DFT results

Ga dangling bond (backed by three N) after S addition, near the interface of Si3N4 on the polar faces of GaN, 0.6 Å from the Si3N4/Ga-face GaN(0001) interface (interface 1), on the GaN side
functional: HSE06
remark: one site in one model; the site was built around H, so may be tight; a lower structure may be missing; the passivant also bonds to other atoms; not checked against measurements
S binding energy at fixed charge state q = 0 (free-atom reference, positive = bound): 2.75 eV
binding energy relative to an isolated S atom (positive if bound) with the Fermi level at the valence band maximum of GaN: 3.16 eV

V_O–S complex near the a-Al2O3/β-Ga2O3(-201) interface, a-Al2O3 side of interface 1, d = 1.1 Å
functional: HISS
remark: one site in one model; a lower structure may be missing; the passivant doesn't stay bonded at the defect; includes a wider rearrangement of the stack; its depth differs with its charge; not checked against measurements
binding energy (positive if bound) relative to a free S atom (Fermi level at the VBM of β-Ga2O3): 12.49 eV
binding energy (positive if bound) relative to a free S atom (Fermi level at mid-gap of β-Ga2O3): 2.23 eV

S-decorated O vacancy near the interface of amorphous HfO2 on amorphous SiO2, a-HfO2 side of interface 1, d = 0.3 Å
functional: r2SCAN
remark: one site in one model; not checked against measurements
S binding energy at fixed charge state q = +1 (free-atom reference, positive = bound): 3.58 eV
S binding energy at fixed charge state q = 0 (free-atom reference, positive = bound): 5.05 eV
binding energy of S relative to a free S atom (positive if bound), Fermi level at the CBM of amorphous HfO2: 5.17 eV

S-decorated O vacancy near the SiO2/Si(001) interface in model 2, in the silicon, 0.8 Å away from interface 1
functional: HSE06
remark: one site in one model; not checked against measurements
S binding energy at fixed charge state q = 0 (free-atom reference, positive = bound): 3.89 eV
dissociation energy to release a free S atom with the Fermi level at the VBM of Si (positive if bound): 3.89 eV
sulfur binding energy referenced to the free atom for a Fermi level in the middle of the silicon band gap (positive when bound): 3.89 eV
binding energy E_b with respect to a free S atom (E_F at the Si CBM, E_b > 0 if bound): 3.89 eV

S-decorated O vacancy near the interface of amorphous La2O3 on amorphous SiO2, a-La2O3 side of interface 1, d = 1.8 Å
functional: r2SCAN
remark: one site in one model; the defect moves or rebonds away from this site; a lower structure may be missing; includes a wider rearrangement of the stack; an unsure charge correction; its depth differs with its charge; not checked against measurements
S binding energy at fixed charge state q = +2 (free-atom reference, positive = bound): 4.08 eV